{"formula": "Si segregated at the Σ5 (210)[001] symmetric tilt grain boundary in bcc W", "case": "W-site substitution, d = 1.1 Å from the GB plane, GB area per solute 0.90 nm²", "xc": "DFT-r2SCAN", "remark": "this method missed its lab check", "energy of the segregated solute minus that of the solute on a substitutional site in bulk W [eV]": -0.86}